Simulation summary

## 1T-ZrTe2, substitutional Lu on the Zr site, 1/9 substitution
rev-vdW-DF2 results
substitution energy E_sub: -0.34 eV

## Pb2Sn4SSe5 in P1, Bi substituting for Se (site 3 of 5), 1 in 10
DFT-HSE06 results
substitution energy E_sub: 1.80 eV

## rhombohedral Li7TaO6 in R3, no. 146, substitutional Sn on the Li site (site 1 of 3), 1/14 substitution
DFT (LDA) results
remark: doubtful: it includes the strain energy of another functional's geometry
substitution energy E_sub: 5.78 eV

## rhombohedral IrCoNi2Al4 in R-3m, no. 166, substitutional Pd on the Ir site, 1/4 substitution
DFT (LDA) results
remark: doubtful: it includes the strain energy of another functional's geometry
substitution energy E_sub: 0.10 eV

## ZnAlNO in Pmc21, Cl substituting for O, 1 in 8
r2SCAN+rVV10 results
substitution energy E_sub: 5.35 eV

## tetragonal Ta2Cr in I4/mmm, no. 139, substitutional Ti on the Cr site, 1/9 substitution
SevenNet-0 (machine-learned potential) results
substitution energy E_sub: 0.42 eV

## tetragonal Sc2GeSe4 in I4_1/amd, no. 141, substitutional In on the Ge site, 1/4 substitution
SevenNet-0 (machine-learned potential) results
substitution energy E_sub: -0.85 eV

## Cd3PI3 in Pm, As substituting for P, 1 in 4
r2SCAN+D3(BJ) results
remark: doubtful: it includes the strain energy of another functional's geometry
substitution energy E_sub: 0.00 eV